Within HSE12s, the (110) surface plane of tetragonal Pd-Zn-Al compound Pd5Zn4Al [P4/mmm] (4.4-Å-thick slab) is found to have a calculated energy gap of 0.00 eV.
Within PBEsol+SOC, Zr3TiVAg [I4/mmm] (remark: doubtful) is found to have a calculated energy gap of 0.00 eV.
A (001) film of VP4 (vanadium tetraphosphide) (with a thickness of about 8 Å) was studied in BLYP, where its calculated energy gap equals 0.00 eV.
orthorhombic AgCuAl2Se4 (silver copper aluminum selenide) [Amm2] was studied in HSE06, where its calculated energy gap equals 1.80 eV.
The (100) surface plane of tetragonal NbHf2CN2 [I4mm] (9.5-Å-thick slab) was studied in r2SCAN, where its calculated energy gap equals 0.00 eV.
trigonal ZrHf2C2N [P-3m1] was studied in PBEsol, where its calculated energy gap equals 0.00 eV.
Within HSE06, monoclinic AuAgCaGeS2Se2 [C2] is found to have a calculated energy gap of 1.82 eV.
The (110) surface plane of tetragonal ZrHfCSi [P4/mmm] (7.5-Å-thick slab) was studied in HSE06, where its calculated energy gap equals 0.00 eV.
monoclinic Sc4AsTe2Se2 [C2/m] was studied in HISS, where its calculated energy gap equals 0.00 eV.
Within optB86b-vdW, the (11-20) surface of Cs2NaMnH6 [P-3m1] (12.4 Å film) is found to have a calculated energy gap of 0.00 eV.
The (010) surface of SrSnS2 [Pmn21] (11.8 Å film) was studied in HSE06, where its calculated energy gap equals 1.00 eV.
Within LDA, ZrTi3Se8 [P2/m] is found to have a calculated energy gap of 0.00 eV.